Calculated properties

PBEsol run on LuAlH4F2 (I4/mmm) (remark: doubtful: the cell and its end members may not have kept one structure) finished: E_mix (ref. LuAlF6 and LuAlH6, both Fm-3m) = 4.030 meV per atom